formula  space group  case  functional  remark  result
bare Ru(0001)  -  O atom (in OH; bonded to H, and to 3 Ru of the surface) of the adsorbed product of the step H2O → OH* + H* (H2O dissociates at a bond to H), coverage 0.99 per nm²  r2SCAN on r2SCAN+rVV10 geometries  the product may have lower forms  ground-state q_Bader(O) -1.20 e; Bader charge on core-ionised O, counting the hole's positive charge -0.84 e; gain in QTAIM electron population of the adsorbate due to the core hole (exaggerates the charge transfer) 0.50
a-InGaZnO₄ (cooling rate 3 K/ps)  -  O atom (bonded to 2 In and 1 Ga at 1.85 to 2.13 Å), pristine, quenched model 2  DFT (r2SCAN)  such values missed their lab check; a learned potential made the glass  electric quadrupole coupling constant C_Q of the O-17 nucleus 5.97 MHz; electric-field-gradient (EFG) asymmetry η 0.10
α-cristobalite SiO2(101) with 4.9 single silanols per nm²  -  C atom (in C2H6Si; bonded to 3 H and Si; one of 2 alike) of the adsorbed product of the step O-SiMe2(NMe2)* + H → O-SiMe2* + HNMe2 (earlier: SiMe2(NMe2)2 binds at O-H and loses NMe2 as HNMe2), coverage 0.61 per nm²  HSE06 ΔSCF on r2SCAN+rVV10 geometries  not checked against measurements; the product may have lower forms  ΔBE(C 1s) relative to C bonded to 3 H and 1 Si in Me2Si(NMe2)2(g) 0.43 eV
(0001) surface of β-Si₃N₄ covered by 6.0 NH₂ and 6.0 NH per nm²  -  reaction N-H* + SiH(NMe2)3 → N-SiH(NMe2)2* + HNMe2 (first ligand exchange), 1.50 nm² surface cell  RPBE//r2SCAN+rVV10  not checked against measurements  adsorption energy prior to reaction, negative for binding 0.31 eV; energy change on going from the separated reactants to the separated products 0.23 eV; pre-desorption reaction energy, from separated reactants to adsorbed products 0.36 eV; desorption energy of the gas-phase product -0.14 eV
an O vacancy with added S near the interface of amorphous HfO2 on amorphous InGa3Zn2O8  -  0.2 Å into the amorphous HfO2 from interface 1  DFT (r2SCAN)  one site in one model; one charge is only metastable; includes a wider rearrangement of the stack; its depth differs with its charge; the same calculation in HSE06 missed its lab check  (+4/+3) charge transition level above the a-InGa₃Zn₂O₈ VBM 2.93 eV
HfO₂:Gd (Pca2₁, 12.5% cation-site substitution, 3.12% of O sites vacant for charge balance)  -  stress-free, single Hf₂₈Gd₄O₆₂ special quasirandom structure, collective polarization reversal through the Pbcm intermediate with oxygen crossing the cation planes  r2SCAN+rVV10  this method missed its lab check; real films switch at far lower fields  intrinsic coercive field from the maximum slope of the switching path, forward 21.7 MV/cm; theoretical intrinsic coercivity from the steepest slope of the polarization-reversal path, backward 32.0 MV/cm
Al₃Ti (titanium trialuminide)  I4/mmm  O atoms dispersed at random in the lattice interstices, 6.2 point defects per 100 sites of the D0₂₂ lattice  r2SCAN on PBEsol geometries  -  approximate relative contribution of titanium to the PDOS at E_F 85 %; approximate relative contribution of aluminum to the PDOS at E_F 12 %; approximate relative contribution of oxygen to the PDOS at E_F 3 %
o-Hf₀.₂₅Zr₀.₇₅O₂ (Pca2₁, polar) with 3.12% of O sites vacant and uncompensated  -  zero stress, one Zr₂₄Hf₈O₆₂ special quasirandom structure (SQS)  DFT-PBEsol  not checked against measurements  mean static relative permittivity at constant strain 25.3; average high-frequency dielectric constant ε_∞ 5.97; ε_11^S (static, a = long axis) 22.4; static dielectric tensor component ε_22 at constant strain 27.5; ε_cc(0) at fixed strain, c being the polar axis 25.8
Cu (copper)  Fm3̄m  molybdenum as a solute on the (111) face, substitutional Mo in the topmost Cu layer midway between close-packed steps (type B, triangular microfacet), Mo–Mo spacing 7.6 Å in the step direction, unreconstructed vicinal (332) with 11.7 Å terraces  DFT-PBEsol  -  Δz above the unrelaxed top layer of the terrace -0.03 angstrom; minimum Mo-Cu distance 2.53 angstrom
amorphous In-Ga-Zn oxide (In:Ga:Zn = 1:3:6)  -  Zn atom (bonded to 4 O; 3.13 Å from the defect) at interstitial H (charge -1; as H on metal; nearest metals Zn at 1.6 Å, Zn at 1.7 Å, Zn at 2.7 Å, Zn at 3.0 Å and Zn at 3.0 Å)  LAK on r2SCAN geometries  such values missed their lab check; a learned potential made the glass; usually not the lowest form at this charge  C_Q (e²qQ/h) of ⁶⁷Zn 12.6 MHz
reaction CHC* → CH* + C* on Si-terminated hexagonal MoSi2(10-11)  -  -  harmonic transition-state theory on optB88-vdW//rev-vdW-DF2  the same calculation in rev-vdW-DF2 missed its lab check on barriers  base-10 logarithm of the forward reaction rate constant in s⁻¹ at 200 °C -7.4; base-10 logarithm of the forward reaction rate constant in s⁻¹ at 300 °C -3.8; base-10 logarithm of the forward reaction rate constant in s⁻¹ at 400 °C -1.2; common logarithm of the rate constant of the back reaction in s⁻¹ per site, at 300 °C and unit coverages -1.8
a-C:H network whose H atomic fraction is 36% (represented by C₉₆H₅₄)  -  one Ne atom, at the diffusion bottleneck of one model cell, within a ring of 21 carbon atoms, centred 1.44 Å from the nearest atom of the undistorted glass, with a closest contact of 1.91 Å between Ne and H  r2SCAN on r2SCAN+rVV10 geometries  not checked against measurements; the glass is a bond-switching model  permeation energy barrier ΔE_perm (top of the easiest pathway through the glass, with the free gas as zero) 0.79 eV; E_TS − E_min for diffusion (TS: highest point of the easiest path through the glass, min: lowest-energy site) 0.84 eV
an interstitial O2 molecule in amorphous In-Zn oxide (In:Zn = 1:1)  -  -  HISS  a learned potential made the glass; not checked against measurements, and a related check on crystals missed; the sites that gave a value needn't be typical  standard deviation over sites beside voids of the effective correlation energy U 0.52 eV
amorphous Al₂O₃ with 7.2×10¹⁴ OH/cm²  -  tricarbonyl(cycloheptatriene)molybdenum adsorbed on a full inhibitor layer of aniline (bound by aniline + OH* → C6H6N* + H2O; 4.5 per nm²), less one molecule per cell,, in-plane cell area 1.11 nm², pressure of the gas 10 Pa  transition-state theory on r2SCAN+rVV10  not checked against measurements; one patch of a glass that a learned potential made; the slab has a lower form; with estimated vibrations  base-10 logarithm of the equilibrium fractional coverage of the intact adsorbate at 250 °C, without reactions -8.0
homogeneous gas-phase silylation step Nb(CH₃O)₅ + Si₂H₆ → Nb(CH₃O)₄(SiH₃) + SiH₃OCH₃  -  -  ωB97M-V//ωB97X-D3(BJ)  not checked against measurements  ΔH_rxn at 298 K 21.1 kJ mol⁻¹; ΔG_r at 1 bar and 100 °C 13.2 kJ mol⁻¹; ΔG_r at 1 bar and 200 °C 11.6 kJ mol⁻¹; ΔG_r at 1 bar and 300 °C 10.1 kJ mol⁻¹; ΔG_r at 1 bar and 400 °C 8.6 kJ mol⁻¹
dissociation of adsorbed MoNI into adsorbed MoN and I on Mo/N-terminated β-Mo₂N(001)  -  -  r2SCAN+rVV10//rev-vdW-DF2  the same calculation in rev-vdW-DF2 missed its lab check  reaction barrier measured from the adsorbed reactant 0.27 eV
SiH₂F₂(ads) → SiHF₂(ads) + H(ads) on the Ir(111) surface  -  -  RPBE//rev-vdW-DF2  it probably has a faster way to split; no saddle, as the path falls straight to the products; a reactant or product has no intact minimum  apparent barrier along the proposed path, referenced to the gas-phase reactant -0.61 eV
ZrO₂:Al (Pca2₁, 6.25% cation-site substitution, 1.56% of O sites vacant for charge balance)  -  biaxially strained (+1%) (001) film, one Zr₃₀Al₂O₆₃ special quasi-random supercell, monodomain state, direction 1 the long axis and direction 3 the polar axis, with P measured from fluorite  DFT (LDA)  not checked against measurements  e33 piezoelectric coefficient -1.93 C/m²; e31 piezoelectric coefficient -1.21 C/m²; e32 piezoelectric coefficient -2.01 C/m²; e15 piezoelectric coefficient -0.23 C/m²; e24 piezoelectric coefficient 1.08 C/m²
O vacancy with added N near the interface of orthorhombic Hf0.5Zr0.5O2(100) on amorphous SiO2  -  d = 0.7 Å from interface 1, in the o-Hf₀.₅Zr₀.₅O₂ region  HISS  one site in one model; includes a wider rearrangement of the stack; not checked against measurements  passivation reaction energy (negative if exothermic) exchanging atoms with N2 molecules (Fermi level at mid-gap of orthorhombic Hf0.5Zr0.5O2) 2.66 eV; passivation reaction energy (negative if exothermic) from NH3, releasing 3/2 H2 (Fermi level at mid-gap of orthorhombic Hf0.5Zr0.5O2) 3.89 eV
O vacancy in the vicinity of the a-In₃GaZn₂O₈/a-Al₂O₃ interface  -  0.6 Å from interface 2 on the amorphous In₃GaZn₂O₈ side  HISS  one site in one model; a metastable level in HSE06; the glass itself may hold the carrier; the same calculation in HSE06 missed its lab check  (+1/0) charge transition level above the a-In₃GaZn₂O₈ VBM 2.98 eV
Si(100) (2×1) reconstructed surface with every dimer atom capped by one H  -  reaction Si-H* + HfCl4 → Si-Cl* + HfHCl3, 1.18 nm² supercell  r2SCAN+rVV10  not checked against measurements  ΔE, separated reactants → adsorbed products 0.51 eV; ΔE_r for non-interacting reactants going to non-interacting products 1.20 eV; E_des of the gaseous product 0.69 eV
surface reaction Nb(CH₃)₃Cl_ads → Nb(CH₃)₂Cl_ads + CH₃_ads on NbSi₂(101̄2), Si termination  -  -  harmonic transition-state theory on rev-vdW-DF2  this method missed its lab check on barriers; the surface itself rearranges; the path may rise further; the barrier may be too low, as DFT didn't follow the whole path; only an estimate, as no saddle converged  common logarithm of the rate constant of the back reaction in s⁻¹ per site, at 300 °C and unit coverages 0.3
reaction MoH2Cp2* → MoH2(cyclo[CCHCHCHCH])(Cp)* + H* on Mo(110) precovered with 1.7 (Cp) per nm²  -  surface cell area 1.75 nm²  rev-vdW-DF2  -  d_TS(C-H), breaking bond 1.50 angstrom; imaginary frequency of the transition state (magnitude, rigid slab) 1126 cm^-1; net charge on the adsorbate at the saddle point (Bader partitioning) -1.70 e; change in forward activation energy on including zero-point energy -0.15 eV
CHOH adsorbed on Al-terminated RuAl(100)  -  -  r2SCAN+rVV10//rev-vdW-DF2  the same calculation in rev-vdW-DF2 missed its lab check  formation energy taking CH₄(g), H₂O(g) and H₂(g) as reference states 1.99 eV